Calculations on KBa2BiO5 in Immm, no. 71 with r²SCAN+rVV10 yield an average electron effective mass of 0.74 mₑ.
With TASK, we obtain for PdSiS3 in C2/m, no. 12 an average electron effective mass of 0.69 mₑ.
With PBEsol, we obtain for Mg4ZnS4Te in Cm an average electron effective mass of 0.22 mₑ.
With r2SCAN, we obtain for RbAgS3 in C2/c, no. 15 an average electron effective mass of 0.50 mₑ.
Calculations on a two-dimensional crystal of ZrS2 in R-3m, no. 166 (1 layer) with MS2 yield an average electron effective mass of 0.52 mₑ.
With vdW-DF-cx, we obtain for a two-dimensional crystal of PbCdI4 in C2/m, no. 12 (2 layers) an average electron effective mass of 0.39 mₑ.
With r²SCAN+SOC, we obtain for SrCu2SiS4 in I-42m, no. 121 an average electron effective mass of 0.28 mₑ.
With GAM, we obtain for KBiSeTe in R3m an average electron effective mass of 0.17 mₑ.